1. clean GaAs(110) surface, O atom (bonded to C, and to Ga of the surface) of intact adsorbed HCOOH, at a coverage of 0.74/nm²: r2SCAN on r2SCAN+rVV10 geometries (remark: less sure, as electrons probably drifted into a level that the hole pulls down) Bader charge of O (with the core hole, counting its charge) -0.75 e, adsorbate's gain of Bader electrons with the core hole (which overstates the charge transfer) 0.40
2. hydroxylated m-HfO2(-111) with terminal and bridging OH coverages of 2.3 and 2.3 nm⁻², surface O atom (bonded to 3 Hf, and to Zn of the adsorbate; 1.4 Å below the adsorbate-free surface's top heavy atom) beside intact adsorbed ZnMe2, at a coverage of 0.76/nm²: r2SCAN on r2SCAN+rVV10 geometries Bader charge of O (ground state) -1.35 e, Bader charge of O (with the core hole, counting its charge) -0.83 e
3. surface-hydroxylated bixbyite-structured In2O3(111) bearing 3.4 bridge-bonded OH per nm², surface O atom (bonded to H and In, and to Hf of the adsorbate; 0.5 Å above the adsorbate-free surface's top heavy atom) beside reacted Hf(NEtMe)4 (turned into C12H33HfN4 (with H from the slab, on O)), at a coverage of 0.56/nm²: r2SCAN on r2SCAN+rVV10 geometries (remark: other products may be lower) Bader charge of O (ground state) -1.30 e, Bader charge of O (with the core hole, counting its charge) -0.85 e
4. α-tin monoxide, In–In complex (In_Sn–In_Sn), defect charge of 0: r2SCAN meta-GGA Bader charge of O (mean over 2 atoms 2.8 Å from the defect's centre) -1.30 e, Bader charge of O (mean over 2 atoms 2.9 Å from the defect's centre) -1.30 e, Bader charge of O (mean over 4 atoms 3.8 Å from the defect's centre) -1.30 e, Bader charge of Sn (mean over 2 atoms 3.9 Å from the defect's centre) 1.33 e, Bader charge of Sn (one atom 4.6 Å from the defect's centre) 1.33 e, Bader charge of Sn (mean over 3 atoms 4.7 Å from the defect's centre) 1.33 e
5. rhombohedral lanthanum aluminate (space group R-3c), Sr–Mg complex (Sr_La–Mg_Al), defect charge of 0: r2SCAN meta-GGA Bader charge of O (one atom 1.6 Å from the defect's centre) -1.53 e, Bader charge of O (one atom 1.8 Å from the defect's centre) -1.52 e, Bader charge of O (one atom 1.9 Å from the defect's centre) -0.85 e, Bader charge of O (mean over 3 atoms 3.1 Å from the defect's centre) -1.55 e, Bader charge of O (mean over 2 atoms 3.2 Å from the defect's centre) -1.54 e, Bader charge of O (mean over 3 atoms 3.3 Å from the defect's centre) -1.55 e
6. hafnon (hafnium silicate), substitutional Bi on the Hf site (Bi_Hf), defect charge of -1: r2SCAN meta-GGA Bader charge of O (mean over 4 atoms 2.3 Å from the defect's centre) -1.48 e, Bader charge of O (mean over 4 atoms 2.4 Å from the defect's centre) -1.49 e, Bader charge of Si (mean over 2 atoms 3.0 Å from the defect's centre) 3.19 e, Bader charge of Hf (mean over 4 atoms 3.6 Å from the defect's centre) 2.73 e, Bader charge of Si (one atom 3.7 Å from the defect's centre) 3.19 e
7. clean (100) surface of germanium with p(2×2) ordering of buckled dimers, O atom (bonded to C, and to Ge of the surface) of intact adsorbed EtCOOH, at a coverage of 0.78/nm²: r2SCAN on r2SCAN+rVV10 geometries (remark: less sure, as electrons probably drifted into a level that the hole pulls down) Bader charge of O (with the core hole, counting its charge) -0.74 e, adsorbate's gain of Bader electrons with the core hole (which overstates the charge transfer) 0.31
8. hydroxylated (010) face of beta-Ga2O3 bearing 5.8 terminal and 5.8 bridging OH groups per square nanometer, surface O atom (bonded to H and Ga, and to Zn of the adsorbate; level with the adsorbate-free surface's top heavy atom; one of 2 alike) beside the adsorbed product of the step O-ZnEt* + H2O → O-Zn(OH)* + C2H6 (earlier: ZnEt2 binds at O-H and loses Et as C2H6), at a coverage of 0.73/nm²: r2SCAN on r2SCAN+rVV10 geometries (remark: the product may have lower forms) Bader charge of O (ground state) -1.26 e, Bader charge of O (with the core hole, counting its charge) -0.81 e, range of the initial-state O 1s shifts over the like atoms (highest less lowest) 0.29 eV
9. m-zirconia, F–La complex (F_i–La_Zr), defect charge of -2: r2SCAN meta-GGA Bader charge of O (mean over 2 atoms 3.0 Å from the defect's centre) -1.33 e, Bader charge of O (one atom 3.1 Å from the defect's centre) -1.36 e, Bader charge of Zr (one atom 3.2 Å from the defect's centre) 2.67 e, Bader charge of O (one atom 3.3 Å from the defect's centre) -1.34 e, Bader charge of O (one atom 3.4 Å from the defect's centre) -1.34 e, Bader charge of O (mean over 2 atoms 3.6 Å from the defect's centre) -1.35 e
10. clean (110) face of SnO2 in the rutile structure, O atom (in C2H3O2; bonded to C, and to Sn of the surface; one of 2 alike) of reacted acetic acid (split into C2H3O2 (on Sn) and H (on O)), at a coverage of 0.78/nm²: r2SCAN on r2SCAN+rVV10 geometries (remark: other products may be lower) Bader charge of O (ground state) -1.22 e, Bader charge of O (with the core hole, counting its charge) -0.72 e, adsorbate's gain of Bader electrons with the core hole (which overstates the charge transfer) 0.24
11. amorphous Ta2O5 with 4.7 OH per nm², surface O atom (bonded to 2 Ta, and to Hf of the adsorbate; 1.9 Å below the adsorbate-free surface's top heavy atom; one of 2 alike) beside the adsorbed product of the step O-Hf(C5H5)(NMe2)2* + H2O → O-Hf(C5H5)(NMe2)(OH)* + HNMe2 (earlier: HfCp(NMe2)3 binds at O-H and loses NMe2 as HNMe2), coverage 0.79 per nm²: r2SCAN on r2SCAN+rVV10 geometries (remark: one small patch, and a learned potential made the glass; the surface is metastable, as it has a lower form; the product may have lower forms) Bader charge of O (ground state) -1.27 e, Bader charge of O (with the core hole, counting its charge) -0.79 e, range of the initial-state O 1s shifts over the like atoms (highest less lowest) 0.28 eV
12. wurtzite BeO (space group P63mc), B on Be's site next to F on O's site, charge -2: r2SCAN meta-GGA Bader charge of O (one atom 2.7 Å from the defect's centre) -1.67 e, Bader charge of O (one atom 2.8 Å from the defect's centre) -1.67 e, Bader charge of O (one atom 2.9 Å from the defect's centre) -1.71 e, Bader charge of O (one atom 3.0 Å from the defect's centre) -1.69 e, Bader charge of O (mean over 2 atoms 3.1 Å from the defect's centre) -1.72 e, Bader charge of Be (one atom 3.4 Å from the defect's centre) 1.72 e